According to optB88-vdW on rev-vdW-DF2 geometries, an ordered monolayer of the sulfonic acid C18H38O3S (R-SO3H → RSO3* + H*, R = octadecyl, H* on a surface anion) on unpassivated (10-10) face of wurtzite ZnO (remark: this kind of calculation missed its lab check) has a grafting density giving the lowest per-molecule energy (of 2.39, 2.98 and 3.98) of 2.98 molecules/nm².

According to PBEsol ΔSCF on r²SCAN+rVV10 geometries, an F atom (bonded to Mo, and to 2 La of the surface) of intact adsorbed MoF6 on hydroxylated hexagonal La2O3(0001) with a surface OH concentration of 10.0 × 10¹⁴ cm⁻² (adsorption density 0.83 nm⁻²) (remark: its lab check passed, but had no case like this; one of several forms of this termination; the surface is metastable, as it has a lower form; a bond of the surface opens; a little less sure, as it converged slowly) has a F 1s binding energy (referenced to the vacuum level of the adsorbate-free surface, calibrated to one measured line) of 688.12 eV.

According to r2SCAN meta-GGA, La/V co-doped tetragonal ZrO2 (P42/nmc) with 9.38% La and 9.38% V on the cation sites (fully relaxed Zr26La3V3O64 supercell, one special quasi-random structure) (remark: not checked against measurements; the tetragonal cell is distorted, and is tetragonal only on average) has a theoretical bandgap energy (counting any defect levels) of 2.6 eV.

At the r²SCAN+rVV10 level, ZnEt2 adsorbed on bare zinc-blende ZnS(110) (coverage 0.82 per nm², intact) shows a net atoms-in-molecules (Bader) charge on the adsorbate of 0.08 e and an adsorption-induced vacuum level shift of -0.55 eV.

At the RPBE on rescaled r²SCAN geometries level, a suspended 1.18 nm diameter [2-1-10]-oriented nanowire of tantalum disilicide [P6222, No. 180] (36-atom Ta12Si24 repeat unit) (remark: partly reconstructed from the ideal cut) shows a DOS at E_F of 0.499 states/(eV atom).

According to DFT (PBEsol), Al-doped monoclinic HfO2 (P21/c) with Al on 12.5% of cation sites and charge-compensating vacancies on 3.12% of O sites (epitaxially strained to the (111) plane of the polar phase at -2% biaxial strain, in its own lowest-energy orientation, single Hf28Al4O62 SQS) (remark: not checked against measurements; a more distorted form of the stress-free polar phase is lower) has an energy above the polar Pca2_1 film of -58.7 meV per formula unit.

According to HSE06 hybrid DFT, the N(C)–S(C) complex in 4H-carborundum (4H polytype, charge 0, spin 1/2, on the hexagonal site of C and the quasi-cubic site of C, about Cs symmetry, nucleus: Si with 3 C at 1.84 Å and 1 S at 2.33 Å, with the most spin) (remark: probably depends on the cell's size) has a spin density integrated over the atom's Voronoi cell of 0.232 electrons, a net s-electron spin within the atom's projector augmented-wave sphere of 0.008 electrons, an atomic p spin population ρ_p (PAW sphere) of 0.077 electrons and a d-projected spin magnetization within the atom's PAW sphere of 0.019 electrons.

According to harmonic transition-state theory on RPBE//rev-vdW-DF2, *NH3 → *NH2 + *H on Ru(0001) predosed with chlorine to 6.9 atoms nm⁻² (slab area 1.02 × 10⁻¹⁴ cm² per cell) has a log10 of the forward rate constant in s⁻¹ at 200 °C of -4.7, a log10 of the forward rate constant in s⁻¹ at 300 °C of -1.5, a log10 of the forward rate constant in s⁻¹ at 400 °C of 0.8, a log₁₀(k_−1/s⁻¹), reverse step, per site with θ = 1 for each reacting adsorbate, T = 300 °C of 6.0 and a common logarithm of the reaction probability per surface collision from the gas phase at 300 °C, layer blocking not included of -14.3.